Calculated properties

Q: What does DFT (r2SCAN) give for Ni2PdBe3 (space group P4/mmm)?
A: The phonon-limited resistivity at 300 K along the best direction in r2SCAN is 6.22 μΩ cm, the ratio of the highest to the lowest resistivity by direction in r2SCAN is 1.65, the phonon-limited resistivity at 77 K by Ziman's formula in r2SCAN is 0.75 μΩ cm, the rise of the phonon-limited resistivity with temperature at 300 K in r2SCAN is 0.42 % per K, the Drude lifetime of the electrons at 300 K in r2SCAN is 20.1 fs and the plasma energy in r2SCAN is 5.83 eV.

Q: What does DFT (r2SCAN) give for A15 Nb3Te?
A: The phonon-limited resistivity at 300 K along the best direction in r2SCAN is 34.01 μΩ cm.

Task: estimate the DFT (r2SCAN) result for KRh2P2 (space group I4/mmm).
Answer: phonon-limited resistivity at 300 K along the best direction in r2SCAN 13.54 μΩ cm, ratio of the highest to the lowest resistivity by direction in r2SCAN 20.63, phonon-limited resistivity at 77 K by Ziman's formula in r2SCAN 2.38 μΩ cm, rise of the phonon-limited resistivity with temperature at 300 K in r2SCAN 0.39 % per K, Drude lifetime of the electrons at 300 K in r2SCAN 20.0 fs and plasma energy in r2SCAN 3.51 eV

Task: estimate the DFT (r2SCAN) result for B2 LuZn (space group Pm-3m).
Answer: phonon-limited resistivity at 300 K along the best direction in r2SCAN 19.95 μΩ cm, ratio of the highest to the lowest resistivity by direction in r2SCAN 1, phonon-limited resistivity at 77 K by Ziman's formula in r2SCAN 3.72 μΩ cm, rise of the phonon-limited resistivity with temperature at 300 K in r2SCAN 0.35 % per K, Drude lifetime of the electrons at 300 K 9.0 fs and plasma energy in r2SCAN 5.21 eV

Task: estimate the DFT (r2SCAN) result for LaAg2Si2 (space group I4/mmm).
Answer: phonon-limited resistivity at 300 K along the best direction in r2SCAN 14.56 μΩ cm

Task: estimate the DFT (r2SCAN) result for Ta3CAs2 (space group P63/mmc).
Answer: phonon-limited resistivity at 300 K along the best direction in r2SCAN 22.39 μΩ cm, ratio of the highest to the lowest resistivity by direction in r2SCAN 1.06, phonon-limited resistivity at 77 K by Ziman's formula in r2SCAN 3.32 μΩ cm, rise of the phonon-limited resistivity with temperature at 300 K in r2SCAN 0.383 % per K, Drude lifetime of the electrons at 300 K in r2SCAN 15.8 fs and plasma energy in r2SCAN 3.68 eV

Task: estimate the DFT (r2SCAN) result for SrRh2Si2 (space group I4/mmm).
Answer: phonon-limited resistivity at 300 K along the best direction in r2SCAN 12.93 μΩ cm, ratio of the highest to the lowest resistivity by direction in r2SCAN 1.46, phonon-limited resistivity at 77 K by Ziman's formula in r2SCAN 2.37 μΩ cm, rise of the phonon-limited resistivity with temperature at 300 K in r2SCAN 0.38 % per K, Drude lifetime of the electrons at 300 K in r2SCAN 16.4 fs and plasma energy in r2SCAN 4.27 eV

Q: What does DFT (r2SCAN) give for ScVGeH (space group I4/mmm)?
A: The phonon-limited resistivity at 300 K along the best direction in r2SCAN is 17.54 μΩ cm, the ratio of the highest to the lowest resistivity by direction in r2SCAN is 2.98, the phonon-limited resistivity at 77 K by Ziman's formula is 2.25 μΩ cm, the rise of the phonon-limited resistivity with temperature at 300 K in r2SCAN is 0.40 % per K, the Drude lifetime of the electrons at 300 K in r2SCAN is 15.5 fs and the plasma energy in r2SCAN is 3.75 eV.

Q: What does DFT (r2SCAN) give for ZrAs2 (space group P4/nmm)?
A: The phonon-limited resistivity at 300 K along the best direction in r2SCAN is 17.81 μΩ cm, the ratio of the highest to the lowest resistivity by direction in r2SCAN is 5.61, the phonon-limited resistivity at 77 K by Ziman's formula is 3.74 μΩ cm, the rise of the phonon-limited resistivity with temperature at 300 K in r2SCAN is 0.362 % per K, the Drude lifetime of the electrons at 300 K in r2SCAN is 7.2 fs and the plasma energy in r2SCAN is 5.27 eV.

Task: estimate the DFT (r2SCAN) result for Sc2NCl2 (space group P-3m1).
Answer: phonon-limited resistivity at 300 K along the best direction in r2SCAN 26.98 μΩ cm, ratio of the highest to the lowest resistivity by direction in r2SCAN 80.78, phonon-limited resistivity at 77 K by Ziman's formula in r2SCAN 2.62 μΩ cm, rise of the phonon-limited resistivity with temperature at 300 K in r2SCAN 0.44 % per K, Drude lifetime of the electrons at 300 K in r2SCAN 11.2 fs and plasma energy in r2SCAN 3.29 eV

Task: estimate the DFT (r2SCAN) result for SrPd2Al3 (space group P6/mmm).
Answer: phonon-limited resistivity at 300 K along the best direction in r2SCAN 14.95 μΩ cm

Task: estimate the DFT (r2SCAN) result for SrPd3Be2 (space group P6/mmm).
Answer: phonon-limited resistivity at 300 K along the best direction in r2SCAN 5.09 μΩ cm, ratio of the highest to the lowest resistivity by direction in r2SCAN 3.52, phonon-limited resistivity at 77 K by Ziman's formula in r2SCAN 1.47 μΩ cm, rise of the phonon-limited resistivity with temperature at 300 K in r2SCAN 0.388 % per K, Drude lifetime of the electrons at 300 K 17.4 fs and plasma energy in r2SCAN 5.37 eV

Q: What does DFT (r2SCAN) give for KIr2B2 (space group I4/mmm)?
A: The phonon-limited resistivity at 300 K along the best direction in r2SCAN is 18.53 μΩ cm.

Task: estimate the DFT (r2SCAN) result for MgRuAs (space group P4/nmm).
Answer: phonon-limited resistivity at 300 K along the best direction in r2SCAN 57.87 μΩ cm

Task: estimate the DFT (r2SCAN) result for Cu3Au-type NaPb3.
Answer: phonon-limited resistivity at 300 K along the best direction in r2SCAN 29.20 μΩ cm, ratio of the highest to the lowest resistivity by direction in r2SCAN 1, phonon-limited resistivity at 77 K by Ziman's formula in r2SCAN 7.01 μΩ cm, rise of the phonon-limited resistivity with temperature at 300 K in r2SCAN 0.34 % per K, Drude lifetime of the electrons at 300 K in r2SCAN 3.1 fs and plasma energy in r2SCAN 7.34 eV

Q: What does DFT (r2SCAN) give for Cu2TiAl (space group Fm-3m)?
A: The phonon-limited resistivity at 300 K along the best direction in r2SCAN is 15.46 μΩ cm, the ratio of the highest to the lowest resistivity by direction in r2SCAN is 1, the phonon-limited resistivity at 77 K by Ziman's formula in r2SCAN is 2.42 μΩ cm, the rise of the phonon-limited resistivity with temperature at 300 K is 0.37 % per K, the Drude lifetime of the electrons at 300 K in r2SCAN is 13.4 fs and the plasma energy in r2SCAN is 4.85 eV.

Q: What does DFT (r2SCAN) give for WNiP2 (space group P63/mmc)?
A: The phonon-limited resistivity at 300 K along the best direction in r2SCAN is 21.33 μΩ cm.

Q: What does DFT (r2SCAN) give for HfSiS (space group P4/nmm)?
A: The phonon-limited resistivity at 300 K along the best direction in r2SCAN is 12.13 μΩ cm, the ratio of the highest to the lowest resistivity by direction in r2SCAN is 6.68, the phonon-limited resistivity at 77 K by Ziman's formula in r2SCAN is 1.62 μΩ cm, the rise of the phonon-limited resistivity with temperature at 300 K is 0.41 % per K, the Drude lifetime of the electrons at 300 K in r2SCAN is 37.3 fs and the plasma energy in r2SCAN is 2.78 eV.

Q: What does DFT (r2SCAN) give for CaRhH3 (space group Pm-3m)?
A: The phonon-limited resistivity at 300 K along the best direction in r2SCAN is 1.93 μΩ cm, the ratio of the highest to the lowest resistivity by direction in r2SCAN is 1, the phonon-limited resistivity at 77 K by Ziman's formula in r2SCAN is 0.14 μΩ cm, the rise of the phonon-limited resistivity with temperature at 300 K is 0.724 % per K, the Drude lifetime of the electrons at 300 K in r2SCAN is 66.2 fs and the plasma energy in r2SCAN is 6.19 eV.

Task: estimate the DFT (r2SCAN) result for Zr2NiPt5 (space group P4/mmm).
Answer: phonon-limited resistivity at 300 K along the best direction in r2SCAN 12.64 μΩ cm, ratio of the highest to the lowest resistivity by direction in r2SCAN 1.31, phonon-limited resistivity at 77 K by Ziman's formula in r2SCAN 2.56 μΩ cm, rise of the phonon-limited resistivity with temperature at 300 K in r2SCAN 0.356 % per K, Drude lifetime of the electrons at 300 K in r2SCAN 71.4 fs and plasma energy in r2SCAN 2.13 eV

Q: What does DFT (r2SCAN) give for LiSrGa3 (space group R-3m)?
A: The phonon-limited resistivity at 300 K along the best direction in r2SCAN is 32.17 μΩ cm, the ratio of the highest to the lowest resistivity by direction in r2SCAN is 2.33, the phonon-limited resistivity at 77 K by Ziman's formula in r2SCAN is 7.24 μΩ cm, the rise of the phonon-limited resistivity with temperature at 300 K in r2SCAN is 0.356 % per K, the Drude lifetime of the electrons at 300 K in r2SCAN is 10.3 fs and the plasma energy in r2SCAN is 3.46 eV.